Simulation summary

tetragonal TiCuAl<sub>2</sub> (P4/mmm, No. 123), in the ScCuAl<sub>2</sub> lattice
functional: PBEsol+DMFT
highest long-lived on-site d-electron moment in the paramagnetic (PM) phase: 0.212 μ_B
highest instantaneous on-site magnetic moment of the d electrons: 1.678 μ_B
quasiparticle mass enhancement factor m*/m<sub>b</sub>: 1.173

orthorhombic HfNi<sub>2</sub>Si<sub>2</sub> (Fmmm, No. 69)
functional: PBEsol+DMFT
highest long-lived on-site d-electron moment in the paramagnetic (PM) phase: 0.056 μ_B
highest instantaneous on-site magnetic moment of the d electrons: 0.963 μ_B
quasiparticle mass enhancement factor m*/m<sub>b</sub>: 1.135

cubic RbVF<sub>3</sub> (Pm-3m, No. 221)
functional: PBEsol+DMFT
highest long-lived on-site d-electron moment in the paramagnetic (PM) phase: 2.983 μ_B
highest instantaneous on-site magnetic moment of the d electrons: 3.013 μ_B

tetragonal RuAl<sub>2</sub> (I4/mmm, No. 139)
functional: PBEsol+DMFT
highest long-lived on-site d-electron moment in the paramagnetic (PM) phase: 0.000 μ_B
highest instantaneous on-site magnetic moment of the d electrons: 1.383 μ_B
quasiparticle mass enhancement factor m*/m<sub>b</sub>: 1.099

orthorhombic HfPdGeSi (Pmn2<sub>1</sub>, No. 31)
functional: PBEsol+DMFT
highest long-lived on-site d-electron moment in the paramagnetic (PM) phase: 0.015 μ_B
highest instantaneous on-site magnetic moment of the d electrons: 0.801 μ_B
quasiparticle mass enhancement factor m*/m<sub>b</sub>: 1.007

tetragonal La<sub>2</sub>Mn<sub>2</sub>O<sub>3</sub>Te<sub>2</sub> (I4/mmm, No. 139), under biaxial strain of -0.8% in the (100) plane
functional: PBEsol+DMFT
highest long-lived on-site d-electron moment in the paramagnetic (PM) phase: 4.769 μ_B
highest instantaneous on-site magnetic moment of the d electrons: 4.794 μ_B

rhombohedral Cd<sub>5</sub>Mn<sub>3</sub>Se<sub>4</sub>Te<sub>4</sub> (R3m, No. 160)
functional: PBEsol+DMFT
remark: not the ground state
highest long-lived on-site d-electron moment in the paramagnetic (PM) phase: 4.530 μ_B
highest instantaneous on-site magnetic moment of the d electrons: 4.570 μ_B

cubic ZrPdAgSn (F-43m, No. 216)
functional: PBEsol+DMFT
highest long-lived on-site d-electron moment in the paramagnetic (PM) phase: 0.004 μ_B
highest instantaneous on-site magnetic moment of the d electrons: 0.724 μ_B
quasiparticle mass enhancement factor m*/m<sub>b</sub>: 1.005

tetragonal MgSc<sub>3</sub>Ru<sub>2</sub> (P4/mmm, No. 123)
functional: PBEsol+DMFT
highest long-lived on-site d-electron moment in the paramagnetic (PM) phase: 0.000 μ_B
highest instantaneous on-site magnetic moment of the d electrons: 1.427 μ_B
quasiparticle mass enhancement factor m*/m<sub>b</sub>: 1.029

cubic Laves phase ZrCo<sub>2</sub>
functional: PBEsol+DMFT
highest long-lived on-site d-electron moment in the paramagnetic (PM) phase: 0.231 μ_B
highest instantaneous on-site magnetic moment of the d electrons: 1.479 μ_B
quasiparticle mass enhancement factor m*/m<sub>b</sub>: 1.410

1T-palladium diselenide (P-3m1, No. 164)
functional: PBEsol+DMFT
highest long-lived on-site d-electron moment in the paramagnetic (PM) phase: 0.018 μ_B
highest instantaneous on-site magnetic moment of the d electrons: 0.954 μ_B
quasiparticle mass enhancement factor m*/m<sub>b</sub>: 1.033

tetragonal TiNbO<sub>4</sub> (I-4m2, No. 119), ε_[001] = +1%, uniaxial
functional: PBEsol+DMFT
highest long-lived on-site d-electron moment in the paramagnetic (PM) phase: 0.771 μ_B
highest instantaneous on-site magnetic moment of the d electrons: 1.355 μ_B
quasiparticle mass enhancement factor m*/m<sub>b</sub>: 3.341